Simulation summary

Within PET-MAD (a learned potential), the (320) Σ13 coincidence-site-lattice boundary of tungsten with an interstitial oxygen atom in hole 1 is found to have an E_seg per defect of -2.74 eV and a grain boundary excess volume of 0.358 angstrom.

a (10-15) grain boundary in Ru with C in hole 1 and O in hole 3 and C for its tight atom was studied in PET-MAD (a learned potential), where its E_seg per defect equals -1.26 eV, its EGB equals -0.14 J m-2 and its grain boundary excess volume equals 0.696 angstrom.

the Σ5(310) grain boundary of Mo doped interstitially with C at site 2 was studied in PET-MAD (a learned potential), where its E_seg per defect equals -2.15 eV and its grain boundary excess volume equals 0.369 angstrom.

Within PET-MAD (a learned potential), the Ru(21-30) GB with S_Ru at the compressed site is found to have an E_seg per defect of -1.65 eV, an EGB of 0.642 J m-2 and a grain boundary excess volume of 0.548 angstrom.